DFT results

A surface W atom (bonded to 10 W, and to C of the adsorbate; 0.1 Å above the adsorbate-free surface's top heavy atom; one of 2 alike) beside the adsorbed product of the step Ni(CO)4 → Ni(CO)3* + CO* on bare W(110) (coverage 0.88 per nm²) was studied in PBEsol ΔSCF on r2SCAN+rVV10 geometries (remark: its lab check passed, but had no case like this; the product may have lower forms), where its core-level W 4f7/2 binding energy (from the Fermi level, calibrated to one measured line) equals 31.29 eV and its core-level W 4f7/2 binding-energy shift (relative to the substrate's own line) equals -0.10 eV.
Within RPBE ΔSCF on r2SCAN+rVV10 geometries, a W atom (in Cl2OW; bonded to O and 2 Cl, and to 3 Si and 3 Co of the surface) of reacted WOCl4 (split into Cl2OW (on Co and Si), Cl (on Si) and Cl (on Co and Si)) on bare CoSi2(111), ending in a Si-Co-Si trilayer (coverage 0.91 per nm²) (remark: its lab check passed, but had no case like this; its calibration, in a metal, may not carry over; other products may be lower; less sure for a transition metal in a compound) is found to have a core-level W 4f7/2 binding energy (from the Fermi level, calibrated to one measured line) of 31.88 eV.